DFT results

When an O atom (in C4H13N2OSn; bonded to H and Sn, and to Zn of the surface; donating an H bond to O) of the adsorbed product of the step O-Sn(NMe2)3* + H2O → O-Sn(NMe2)2(OH)* + HNMe2 (earlier: Sn(NMe2)4 binds at O-H and loses NMe2 as HNMe2) on hydroxylated (0001) surface of wurtzite ZnO with 5.6 bridging OH groups per nm² (coverage 0.92 × 10¹⁴ cm⁻²) is calculated with r²SCAN ΔSCF on r²SCAN+rVV10 geometries (remark: its lab check passed, but had no case like this; the slab has an unscreened polarization field; the slab's own field lowers the top's lines by roughly 0.2 eV against the substrate's; the product may have lower forms), the core-level O 1s binding energy (from the vacuum level of the adsorbate-free surface, calibrated to one measured line) is 534.22 eV, the core-level O 1s binding-energy shift (relative to the substrate's own line) is 0.94 eV and the initial-state part of the O 1s shift (relative to the substrate's own line) is 0.03 eV.

When an O atom (in C6H15O3Si; bonded to C and Si; one of 3 alike) of reacted Si(OEt)4 (split into C6H15FO3Si (with F from the slab, with no bond to the surface) and C2H5O (on Si)) on silicon (100) surface in the 2×1 reconstruction with one fluorine atom bonded to each dimer atom (coverage 0.85 × 10¹⁴ cm⁻²) is calculated with r²SCAN ΔSCF on r²SCAN+rVV10 geometries (remark: its lab check passed, but had no case like this; other products may be lower), the core-level O 1s binding energy (from the vacuum level of the adsorbate-free surface, calibrated to one measured line) is 537.64 eV.

When a surface O atom (bonded to H and Ti, and to Ti of the adsorbate; donating an H bond to O; 0.3 Å above the adsorbate-free surface's top heavy atom) beside the adsorbed product of the step O-Ti(OtBu)3* + H2O → O-Ti(OH)(OtBu)2* + tBuOH (earlier: Ti(OtBu)4 binds at O-H and loses OtBu as tBuOH) on surface-hydroxylated anatase TiO$_2$(001) (4.7 OH_t/nm²) (coverage 0.78 × 10¹⁴ cm⁻²) is calculated with HSE06 ΔSCF on r²SCAN+rVV10 geometries (remark: its lab check passed, but had no case like this; the real surface's full reconstruction is left out; the product may have lower forms), the core-level O 1s binding energy (from the vacuum level of the adsorbate-free surface, calibrated to one measured line) is 536.99 eV and the core-level O 1s binding-energy shift (relative to the substrate's own line) is 1.24 eV.

When a surface O atom (bonded to H and Hf, and to Hf of the adsorbate; donating an H bond to O; 1.4 Å below the adsorbate-free surface's top heavy atom) beside the adsorbed product of the step O-H* + O-HfCl3* → (O)2HfCl2* + HCl (earlier: HfCl4 binds at O-H and loses Cl as HCl) on am-HfO$_2$ with a surface OH concentration of 6.7 per nm² (coverage 0.84 × 10¹⁴ cm⁻²) is calculated with r²SCAN ΔSCF on r²SCAN+rVV10 geometries (remark: its lab check passed, but had no case like this; one small patch, and a learned potential made the glass; the product may have lower forms), the core-level O 1s binding energy (from the vacuum level of the adsorbate-free surface, calibrated to one measured line) is 536.19 eV, the core-level O 1s binding-energy shift (relative to the substrate's own line) is 1.84 eV, the initial-state part of the O 1s shift (relative to the substrate's own line) is 0.88 eV and the final-state (screening) part of the O 1s shift (relative to the substrate's own line) is 0.96 eV.